Computed values

Formula, Space group, Case, Functional, Remark, Result
HfSiO4, I41/amd, Ge on Si's site, r²SCAN, -, "shortest Ge–O bond length, q = -2 1.93 Å; magnitude of the Ge displacement from its lattice site for defect charge -2 0.50 Å"
HfO4Zr, P21, "zirconium-site germanium, ordered alloy", r²SCAN, -, "shortest Ge–O bond length, q = +2 1.84 Å; magnitude of the Ge displacement from its lattice site for defect charge +2 0.38 Å; shortest Ge–O bond length, q = +1 1.89 Å; magnitude of the Ge displacement from its lattice site for defect charge +1 0.32 Å; shortest Ge–O bond length, q = 0 1.88 Å; magnitude of the Ge displacement from its lattice site for defect charge 0 0.25 Å"
cassiterite (O2Sn), -, tin-site germanium, HSE, this charge state isn't settled, "shortest Ge–O bond length, q = +2 1.79 Å; magnitude of the Ge displacement from its lattice site for defect charge +2 0.32 Å"
YAG (Al5O12Y3), -, "aluminum-site germanium, at the 24d position, 4 × O at ⟨d⟩ = 1.77 Å", r²SCAN, this charge state isn't settled, "shortest Ge–O bond length, q = 0 1.90 Å; magnitude of the Ge displacement from its lattice site for defect charge 0 0.03 Å; shortest Ge–O bond length, q = -1 2.00 Å; magnitude of the Ge displacement from its lattice site for defect charge -1 0.32 Å"
wurtzite BeO, P63mc, beryllium-site germanium, r²SCAN, -, "shortest Ge–O bond length, q = -1 2.02 Å; magnitude of the Ge displacement from its lattice site for defect charge -1 0.28 Å; shortest Ge–O bond length, q = -2 2.04 Å; magnitude of the Ge displacement from its lattice site for defect charge -2 0.32 Å; shortest Ge–O bond length, q = -3 2.04 Å; magnitude of the Ge displacement from its lattice site for defect charge -3 0.44 Å"
tetragonal O3PbTi, -, lead-site germanium, DD-RSH-CAM, -, "shortest Ge–O bond length, q = +2 1.77 Å; magnitude of the Ge displacement from its lattice site for defect charge +2 1.41 Å; shortest Ge–O bond length, q = 0 2.08 Å; magnitude of the Ge displacement from its lattice site for defect charge 0 0.48 Å"